Calculated properties

Q: What does r2SCAN give for the (001) face of Ga4Sr3 in Immm, #71?
A: The surface energy is 0.40 J/m2.

Q: What does r2SCAN+rVV10 give for the (112) face of mercury(II) bromide iodide in Cmc21, #36?
A: The surface energy is 0.16 J/m2.

Q: What does r2SCAN give for the (001) face of GaZr3N in Cmcm, #63?
A: The surface energy is 2.07 J/m2.

Q: What does r2SCAN+U give for the (001) face of inverse spinel nickel gallate in Imma, #74?
A: The surface energy is 1.55 J/m2.

Task: estimate the r2SCAN+rVV10 result for the (110) surface of ScTeSe4 in C2/m.
Answer: surface energy 0.21 J/m2

Q: What does r2SCAN give for the (11-20) surface of Mg3MoO6 in R-3?
A: The surface energy is 1.04 J/m2.

Q: What does r2SCAN give for the (11-22) face of BeNi3Ti2 in P63/mmc, #194?
A: The surface energy is 2.37 J/m2.

Q: What does r2SCAN give for the (11-22) surface of LaNi2Rh3 in P6/mmm (no spin)?
A: The surface energy is 2.10 J/m2.

Task: estimate the r2SCAN result for the (11-1) face of Ga7ScGd24O48 in Cm, #8 (remark: may be polar).
Answer: surface energy 1.32 J/m2

Task: estimate the r2SCAN result for the (20-23) face of AlFe3Sc2 in P63/mmc, #194.
Answer: surface energy 1.93 J/m2

Q: What does r2SCAN give for the (10-10) face of Pt3B in P6322, #182?
A: The surface energy is 1.56 J/m2.

Task: estimate the r2SCAN+rVV10 result for the (11-2) face of GeI2Cl in C2/m, #12.
Answer: surface energy 0.10 J/m2